Calculated properties

MnNi$_4$Sb (C2/m) | r2SCAN | ⟨V$_{Bader}$⟩(Mn): 10.4 Å3 | ⟨V$_{Bader}$⟩(Ni): 11.8 Å3 | ⟨V$_{Bader}$⟩(Sb): 17.2 Å3
As$_4$Ba$_3$Cd$_2$ (C2/m) | r2SCAN+rVV10 | ⟨V$_{Bader}$⟩(Ba): 27.8 Å3 | ⟨V$_{Bader}$⟩(Cd): 22.2 Å3 | ⟨V$_{Bader}$⟩(As): 34.3 Å3
Au$_2$GaSc$_3$ (P4/mmm) | r2SCAN | ⟨V$_{Bader}$⟩(Sc): 11.4 Å3 | ⟨V$_{Bader}$⟩(Au): 27.9 Å3 | ⟨V$_{Bader}$⟩(Ga): 25.0 Å3
AgAl$_2$MgSc$_4$ (R$\bar{3}$m) | r2SCAN | ⟨V$_{Bader}$⟩(Sc): 13.3 Å3 | ⟨V$_{Bader}$⟩(Mg): 8.8 Å3 | ⟨V$_{Bader}$⟩(Ag): 28.1 Å3 | ⟨V$_{Bader}$⟩(Al): 36.4 Å3
AgBr$_2$Li (P3m1) | r2SCAN+rVV10 | ⟨V$_{Bader}$⟩(Li): 3.9 Å3 | ⟨V$_{Bader}$⟩(Ag): 24.4 Å3 | ⟨V$_{Bader}$⟩(Br): 39.7 Å3
Sn2EuP2 (#166) | r2SCAN+rVV10 | ⟨V$_{Bader}$⟩(Eu): 19.9 Å3 | ⟨V$_{Bader}$⟩(Sn): 24.5 Å3 | ⟨V$_{Bader}$⟩(P): 27.7 Å3
beta-copper mercury iodide | r2SCAN+rVV10 | ⟨V$_{Bader}$⟩(Cu): 16.6 Å3 | ⟨V$_{Bader}$⟩(Hg): 27.8 Å3 | ⟨V$_{Bader}$⟩(I): 40.9 Å3
NiPd9Zn2 (P4/mmm) | r2SCAN | ⟨V$_{Bader}$⟩(Ni): 11.1 Å3 | ⟨V$_{Bader}$⟩(Pd): 15.4 Å3 | ⟨V$_{Bader}$⟩(Zn): 11.2 Å3
NpP$_3$Zn$_3$ (P6$_3$/mmc) | r2SCAN | ⟨V$_{Bader}$⟩(Np): 20.6 Å3 | ⟨V$_{Bader}$⟩(Zn): 14.4 Å3 | ⟨V$_{Bader}$⟩(P): 24.4 Å3
CaFePuO6 (P-31c) | r2SCAN+U | ⟨V$_{Bader}$⟩(Ca): 12.3 Å3 | ⟨V$_{Bader}$⟩(Fe): 7.7 Å3 | ⟨V$_{Bader}$⟩(Pu): 13.0 Å3 | ⟨V$_{Bader}$⟩(O): 14.7 Å3
CoCuFe$_2$Pt$_4$ (P4mm) | r2SCAN | ⟨V$_{Bader}$⟩(Fe): 9.9 Å3 | ⟨V$_{Bader}$⟩(Co): 9.9 Å3 | ⟨V$_{Bader}$⟩(Pt): 17.3 Å3 | ⟨V$_{Bader}$⟩(Cu): 10.3 Å3
ErLiO$_8$W$_2$ (P2/c) | r2SCAN | ⟨V$_{Bader}$⟩(Li): 3.4 Å3 | ⟨V$_{Bader}$⟩(Er): 12.6 Å3 | ⟨V$_{Bader}$⟩(W): 9.0 Å3 | ⟨V$_{Bader}$⟩(O): 13.7 Å3
Ti3Ni12Si (P4/mmm) | r2SCAN | ⟨V$_{Bader}$⟩(Ti): 8.8 Å3 | ⟨V$_{Bader}$⟩(Ni): 11.7 Å3 | ⟨V$_{Bader}$⟩(Si): 11.1 Å3
Al$_3$IrPd$_2$Y$_3$ (P$\bar{6}$2m) | r2SCAN | ⟨V$_{Bader}$⟩(Y): 15.5 Å3 | ⟨V$_{Bader}$⟩(Ir): 37.1 Å3 | ⟨V$_{Bader}$⟩(Pd): 29.1 Å3 | ⟨V$_{Bader}$⟩(Al): 11.8 Å3
Ge$_4$La$_2$Pd$_3$Sn (P$\bar{4}$m2) | r2SCAN | ⟨V$_{Bader}$⟩(La): 22.3 Å3 | ⟨V$_{Bader}$⟩(Pd): 20.7 Å3 | ⟨V$_{Bader}$⟩(Sn): 22.5 Å3 | ⟨V$_{Bader}$⟩(Ge): 18.9 Å3
SnBr$_4$·5H$_2$O (C2/c) | r2SCAN+rVV10 | ⟨V$_{Bader}$⟩(Sn): 13.1 Å3 | ⟨V$_{Bader}$⟩(O): 16.8 Å3 | ⟨V$_{Bader}$⟩(H): 1.9 Å3 | ⟨V$_{Bader}$⟩(Br): 37.8 Å3
Cu$_5$Pd$_4$ (Immm) | r2SCAN | ⟨V$_{Bader}$⟩(Pd): 15.3 Å3 | ⟨V$_{Bader}$⟩(Cu): 11.3 Å3
Pt$_8$Y$_3$Zn (R3m) | r2SCAN | ⟨V$_{Bader}$⟩(Y): 14.5 Å3 | ⟨V$_{Bader}$⟩(Pt): 20.0 Å3 | ⟨V$_{Bader}$⟩(Zn): 15.4 Å3
PtRhSn$_2$ (P$\bar{3}$m1) | r2SCAN | ⟨V$_{Bader}$⟩(Rh): 19.1 Å3 | ⟨V$_{Bader}$⟩(Pt): 22.5 Å3 | ⟨V$_{Bader}$⟩(Sn): 18.4 Å3
ZrTi4In (Cmmm) | r2SCAN | ⟨V$_{Bader}$⟩(Zr): 19.8 Å3 | ⟨V$_{Bader}$⟩(Ti): 16.5 Å3 | ⟨V$_{Bader}$⟩(In): 27.8 Å3
Fe$_2$InZr (Pmma) | r2SCAN | ⟨V$_{Bader}$⟩(Fe): 13.8 Å3 | ⟨V$_{Bader}$⟩(Zr): 16.4 Å3 | ⟨V$_{Bader}$⟩(In): 24.1 Å3
Hf5TaCo6 (Immm) | r2SCAN | ⟨V$_{Bader}$⟩(Hf): 13.9 Å3 | ⟨V$_{Bader}$⟩(Ta): 16.0 Å3 | ⟨V$_{Bader}$⟩(Co): 17.0 Å3
Cl$_8$Ga$_2$Sn (C2/m) | r2SCAN+rVV10 | ⟨V$_{Bader}$⟩(Ga): 10.9 Å3 | ⟨V$_{Bader}$⟩(Sn): 22.9 Å3 | ⟨V$_{Bader}$⟩(Cl): 32.0 Å3
Mg5NiCu4 (P4/mmm) | r2SCAN | ⟨V$_{Bader}$⟩(Mg): 5.7 Å3 | ⟨V$_{Bader}$⟩(Ni): 23.6 Å3 | ⟨V$_{Bader}$⟩(Cu): 24.2 Å3